{"compound": "HfTi2Cu4Si4", "space_group": "Imm2", "method": "SOGGA11", "remark": "doubtful: it includes the strain energy of another functional's geometry", "formation energy from the elements [eV/atom]": -0.35}
{"compound": "Co3NiMn4", "space_group": "Im-3m", "method": "PBEsol", "formation energy from the elements [eV/atom]": 0.03}
{"compound": "SnBr2", "space_group": "P6_3/m", "method": "HSE06", "formation energy from the elements [eV/atom]": -0.85, "measured": "SnBr2 (Pnma): formation enthalpy -0.9148 eV/atom (298 K)"}
{"compound": "Y2PdGa", "space_group": "P4/mmm", "method": "r2SCAN+SOC", "formation energy from the elements [eV/atom]": -0.79}